Calculated properties

PBEsol predicts that the (010) surface of CoPt2Ni2 [Imm2] (5.4 Å film) has a work function of 5.23 eV.

PBEsol+D3(BJ) gives a rock-salt SnAs(110) slab [Fm$\bar{3}$m] (12.1 Å film) a work function of 4.50 eV.

PBEsol gives a TiTaC$_{2}$(11$\bar{2}$0) slab [R$\bar{3}$m] (7.7 Å film) a work function of 4.01 eV.

PBEsol predicts that a Ti$_{3}$CN$_{2}$(10$\bar{1}$0) slab [P$\bar{3}$m1] (5.2 Å film) has a work function of 3.84 eV.

PBEsol gives the (110) surface plane of monteponite (CdO) (5.0 Å film) a work function of 4.91 eV.

PBE predicts that a HfTiGeSi$_{3}$(100) slab [C2] (8.6 Å film) has a work function of 4.09 eV.

r2SCAN gives a TaMoN$_{2}$(11$\bar{2}$0) slab [P3m1] (9.2 Å film) a work function of 3.74 eV.

PBEsol gives a (0001) slab of Ag (about 12 Å thick, with Al for the outermost Ag) a work function of 4.25 eV.

HSE06 gives a (0001) slab of Te (about 14 Å thick) a work function of 4.89 eV.

WC predicts that an ordered Hf$_{0.5}$Ti$_{0.5}$Si$_{2}$(010) slab [Amm2] (7.2 Å film) has a work function of 4.56 eV.

PBEsol predicts that an Au$_{3}$In(100) slab [I4/mmm] (6.2 Å film) has a work function of 4.74 eV.

r2SCAN gives a (0001) slab of TaGe$_{2}$ (about 9 Å thick) a work function of 4.37 eV.

LDA predicts that a (111) slab of La$_{3}$In (about 9 Å thick, with Sn for the outermost In) has a work function of 3.29 eV.

PBE gives a LiCrSSe(11$\bar{2}$0) slab [R3m] (3.6 Å film) a work function of 4.77 eV.

PBEsol gives an ultrathin sheet of NbSSe [P$\bar{3}$m1] (1 layer) (remark: doubtful) a work function of 6.01 eV.

PBE gives the (11-20) surface of Nb2CN [P3m1] (5.0 Å film) a work function of 3.90 eV.